{"compound": "clean ruthenium (0001) versus OH-terminated amorphous HfO2 (6.7 OH/nm²)", "system": "initial uptake of HfCl4 after the inhibitor iodoethane (100 Pa; a full layer wherever it stays), precursor partial pressure 10 Pa", "method": "transition-state theory on optB88-vdW//r²SCAN+rVV10 (no better than guessing on published processes)", "remark": "r2SCAN+rVV10 missed its lab check on sticking probabilities; first steps on ideal surfaces, not a film's selectivity; one patch of a glass that a learned potential made; the limits are for a further step that takes 1 s or no time; this approach missed its lab check on selectivity; uptake on HfO2 may be too high; uptake on Ru(0001) may be too high", "lower limit of the common logarithm of the Ru(0001)-to-HfO2 uptake-rate ratio at 150 °C": -12.3, "lower limit of the common logarithm of the Ru(0001)-to-HfO2 uptake-rate ratio at 250 °C": -13.0, "upper bound of log_10(r_Ru(0001)/r_HfO2), r = uptake rate, at 150 °C": -10.7, "upper bound of log_10(r_Ru(0001)/r_HfO2), r = uptake rate, at 250 °C": -9.4}